- BaTiO3/BaSnO3 superlattice (perovskite structure, (110) orientation), alternating layers 3 and 1 cation planes thick, mechanically free: DFT-PBEsol (remark: not checked against measurements) total energy relative to the perovskite end members (0.75 BaTiO3 + 0.25 BaSnO3) -0.1 meV per formula unit